Calculated properties

ωB97X-D3(BJ) gives the protonolysis reaction HfCl$_{4}$(g) + CH$_{3}$SH(g) → Hf(CH$_{3}$S)Cl$_{3}$(g) + HCl(g) a d(Hf–S) of the new bond in the first product of 2.37 Å, a MBO(Hf–S) for the new bond in the first product of 1.21, a q$_{Hirshfeld}$(Hf) in product 1 of 0.59 e, a H-Cl distance (new bond, second product) of 1.28 Å and a Mayer bond order of the second product's new hydrogen–chlorine bond of 0.99.